Simulation summary

At the r2SCAN+rVV10 level, the reaction NH3 → NH2* + H* (dissociative adsorption) on clean (0001) surface of Co (surface cell area 0.84 nm²) shows a transition-state interatomic distance of the H–N bond broken in the reaction of 1.43 Å and a minimum possible magnitude of the imaginary frequency at the saddle point of 1284 cm^-1.
According to r2SCAN+rVV10, the reaction O-H* + Ta(NMe2)5 → O-Ta(NMe2)4* + HNMe2 (first ligand exchange) on hydroxylated bixbyite In₂O₃(111) surface with a bridging OH density of 3.4 nm⁻² (surface cell area 1.78 nm²) has a transition-state interatomic distance of the H–N bond made in the reaction of 1.48 Å, a transition-state interatomic distance of the Ta–O bond made in the reaction of 2.08 Å, a transition-state interatomic distance of the O–H bond broken in the reaction of 1.09 Å, a transition-state interatomic distance of the Ta–N bond broken in the reaction of 2.31 Å and a minimum possible magnitude of the imaginary frequency at the saddle point of 403 cm^-1.